First-principles data

r2SCAN+rVV10 predicts that VS5 (space group C2/c) has a magnetic moment per atom of 0.0 μB per atom.

r2SCAN meta-GGA gives tetragonal Al2BiP (space group I-42d, no. 122) a r2SCAN electronic dielectric constant of 10.62.

r2SCAN meta-GGA gives hexagonal Th2Y (space group P-6m2, no. 187) a magnetic moment per atom of 0.0 μB per atom.

r2SCAN meta-GGA predicts that a dilute solid solution of molybdenum in δ-HfN has a solution energy of Mo of 1.55 eV, a molybdenum solution energy E_sol at saturation of 1.82 eV and a Mo-induced volume change per dopant atom of -2.1 Å3.